First-principles data

crystal & space group & theory & result \\
\hline
HgZn$_3$Ba$_8$As$_2$P$_6$ & P1 & PBEsol & D$_{calc}$ 5.144 g cm⁻³; mean distance to the closest neighbouring atom 2.751 Å; unit-cell parameter a 8.660 Å; b 8.936 Å; lattice constant c 8.998 Å; mean interatomic distance between mercury and its 4 nearest neighbouring atoms 2.791 Å \\
Ru$_8$Cu$_2$Ni$_3$CoPt$_2$ & I4mm & PBEsol & D$_{calc}$ 12.81 g cm⁻³; mean distance to the closest neighbouring atom 2.570 Å; unit-cell parameter a 3.708 Å; lattice constant c 29.42 Å; mean interatomic distance between nickel and its 12 nearest neighbouring atoms 2.574 Å; mean interatomic distance between cobalt and its 12 nearest neighbouring atoms 2.573 Å \\
K$_4$Rb$_8$AsP$_3$ & Imm2 & HSE06 & D$_{calc}$ 2.664 g cm⁻³; mean distance to the closest neighbouring atom 3.451 Å; unit-cell parameter a 5.809 Å; b 21.46 Å; lattice constant c 10.08 Å; mean interatomic distance between arsenic and its 11 nearest neighbouring atoms 3.662 Å \\
Ni$_6$PtCo$_2$ & C2/m & PBEsol & D$_{calc}$ 11.17 g cm⁻³; mean distance to the closest neighbouring atom 2.438 Å; mean interatomic distance between platinum and its 12 nearest neighbouring atoms 2.533 Å \\